r2SCAN+rVV10 run on Ta3Bi5 (Pmma) finished: magnetization M = 0.00 Bohr magnetons per atom
r2SCAN+rVV10 run on InTaS4 (P4122) finished: magnetization M = 0.00 Bohr magnetons per atom
r2SCAN+U run on FeMo2O4 (I41/amd) (remark: the magnetic order is undecided) finished: magnetization M = 0.00 Bohr magnetons per atom
r2SCAN+rVV10 run on TaNF2 (Pnma) finished: magnetization M = 0.00 Bohr magnetons per atom